Compound & Space group & Theory & Result \\
\hline
MnS2O6F2 & P-3 & r²SCAN+U+rVV10 & first moment of the normalized manganese partial phonon density of states 187 cm^-1; first moment of the normalized sulfur partial phonon density of states 690 cm^-1; first moment of the normalized oxygen partial phonon density of states 516 cm^-1; first moment of the normalized fluorine partial phonon density of states 356 cm^-1 \\
BaAs & P-62m, no. 189 & r²SCAN+rVV10 & first moment of the normalized barium partial phonon density of states 87 cm^-1; first moment of the normalized arsenic partial phonon density of states 124 cm^-1 \\